DFT results

V<sub>2</sub>MoS<sub>6</sub> in P4<sub>2</sub>/mnm, tetragonal, at 15 GPa by DFT (r2SCAN) -> length of lattice vector a 5.560 Å, c-axis length 9.342 Å, density 4.487 g/cm3, average nearest-neighbor distance ⟨d<sub>NN</sub>⟩ 2.222 Å, minimum first-shell coordination distance d<sub>min</sub> of Mo 2.312 Å, longest Mo–X distance (X = first-shell neighbor) 2.396 Å
AgGaSeS in I2<sub>1</sub>2<sub>1</sub>2<sub>1</sub>, orthorhombic by DFT-PBEsol -> direction-averaged hole mass m<sub>h</sub> (harmonic mean) 0.221 m_0